With DD-r²SCANH with spin-orbit coupling, we obtain for LuBi2O4I in P4/mmm a DD-r²SCANH Eg(min. direct) − Eg(fundamental) of 0.28 eV. With DD-r²SCANH with spin-orbit coupling, we obtain for Ba2(NO3)(OH)3 in P-62m a DD-r²SCANH Eg(min. direct) − Eg(fundamental) of 0.00 eV. Calculations on AcLaO₂Te in Cmcm with DD-r²SCANH with spin-orbit coupling yield a DD-r²SCANH Eg(min. direct) − Eg(fundamental) of 0.09 eV. With DD-r²SCANH with spin-orbit coupling, we obtain for WSnO₄ in Cc a DD-r²SCANH Eg(min. direct) − Eg(fundamental) of 0.09 eV. With DD-r²SCANH with spin-orbit coupling, we obtain for KNa(IO3)2 in Pc a DD-r²SCANH Eg(min. direct) − Eg(fundamental) of 0.00 eV. With DD-r²SCANH with spin-orbit coupling, we obtain for BeAs₂O₆ in P3̄1m a DD-r²SCANH Eg(min. direct) − Eg(fundamental) of 0.00 eV. With DD-r²SCANH with spin-orbit coupling, we obtain for Li7NbO4F4 in Fmm2 a DD-r²SCANH Eg(min. direct) − Eg(fundamental) of 0.24 eV. With DD-r²SCANH with spin-orbit coupling, we obtain for Al₂Cs₂As₂O₇ in Imm2 a DD-r²SCANH Eg(min. direct) − Eg(fundamental) of 0.11 eV. Calculations on MgBiSe₂I in C2/m with DD-r²SCANH with spin-orbit coupling yield a DD-r²SCANH Eg(min. direct) − Eg(fundamental) of 0.00 eV. Calculations on CdHgCs₂Br₆ in P3̄m1 with DD-r²SCANH with spin-orbit coupling yield a DD-r²SCANH Eg(min. direct) − Eg(fundamental) of 0.00 eV. With DD-r²SCANH with spin-orbit coupling, we obtain for HgCsP in Cmcm a DD-r²SCANH Eg(min. direct) − Eg(fundamental) of 0.55 eV. Calculations on CaZnS₄C₄N₄ in P1̄ with DD-r²SCANH with spin-orbit coupling yield a DD-r²SCANH Eg(min. direct) − Eg(fundamental) of 0.04 eV. With DD-r²SCANH with spin-orbit coupling, we obtain for Ag₂GeS₃ in Cmc2₁ a DD-r²SCANH Eg(min. direct) − Eg(fundamental) of 0.18 eV. With DD-r²SCANH with spin-orbit coupling, we obtain for KSbH₂ in C2 a DD-r²SCANH Eg(min. direct) − Eg(fundamental) of 0.36 eV. With DD-r²SCANH with spin-orbit coupling, we obtain for NaLiGa2Te4 in C2 a DD-r²SCANH Eg(min. direct) − Eg(fundamental) of 0.00 eV. With DD-r²SCANH with spin-orbit coupling, we obtain for K2PdH4 in I4/mmm a DD-r²SCANH Eg(min. direct) − Eg(fundamental) of 0.00 eV. Calculations on CsSi₄Se₁₀H₃ in P1 with DD-r²SCANH with spin-orbit coupling yield a DD-r²SCANH Eg(min. direct) − Eg(fundamental) of 0.08 eV. Calculations on ZnNa₂GeS₄ in I4̄ with DD-r²SCANH with spin-orbit coupling yield a DD-r²SCANH Eg(min. direct) − Eg(fundamental) of 0.00 eV. With DD-r²SCANH with spin-orbit coupling, we obtain for brannerite-type ZnV2O6 in C2/m a DD-r²SCANH Eg(min. direct) − Eg(fundamental) of 0.05 eV. With DD-r²SCANH with spin-orbit coupling, we obtain for CaNaAs in P6̄2m a DD-r²SCANH Eg(min. direct) − Eg(fundamental) of 0.00 eV. With DD-r²SCANH with spin-orbit coupling, we obtain for Zr2Te4O11Br2 in P-1 a DD-r²SCANH Eg(min. direct) − Eg(fundamental) of 0.12 eV. Calculations on CaSrO₂ in R3̄m with DD-r²SCANH with spin-orbit coupling yield a DD-r²SCANH Eg(min. direct) − Eg(fundamental) of 0.25 eV. Calculations on CdZnS₄C₄N₄ in P1̄ with DD-r²SCANH with spin-orbit coupling yield a DD-r²SCANH Eg(min. direct) − Eg(fundamental) of 0.30 eV. With DD-r²SCANH with spin-orbit coupling, we obtain for NbLi₂NaSe₄ in P1̄ a DD-r²SCANH Eg(min. direct) − Eg(fundamental) of 0.08 eV. With DD-r²SCANH with spin-orbit coupling, we obtain for NaLi2AlAs2 in I-42d a DD-r²SCANH Eg(min. direct) − Eg(fundamental) of 0.00 eV. With DD-r²SCANH with spin-orbit coupling, we obtain for Rb2WO4 in Fd-3m a DD-r²SCANH Eg(min. direct) − Eg(fundamental) of 0.18 eV. Calculations on Ca₃Se₂O₆Cl₂ in C2/m with DD-r²SCANH with spin-orbit coupling yield a DD-r²SCANH Eg(min. direct) − Eg(fundamental) of 0.07 eV. With DD-r²SCANH with spin-orbit coupling, we obtain for α-SnSe a DD-r²SCANH Eg(min. direct) − Eg(fundamental) of 0.08 eV. Calculations on GaZn₂SbO₆ in R3 with DD-r²SCANH with spin-orbit coupling yield a DD-r²SCANH Eg(min. direct) − Eg(fundamental) of 0.00 eV. Calculations on VLi₅Si₂O₉ in P1 with DD-r²SCANH yield a DD-r²SCANH Eg(min. direct) − Eg(fundamental) of 0.10 eV. With DD-r²SCANH with spin-orbit coupling, we obtain for In₂SrO₄ in Fd3̄m a DD-r²SCANH Eg(min. direct) − Eg(fundamental) of 0.01 eV. With DD-r²SCANH with spin-orbit coupling, we obtain for PbCs₂F₄ in I4/mmm a DD-r²SCANH Eg(min. direct) − Eg(fundamental) of 0.00 eV.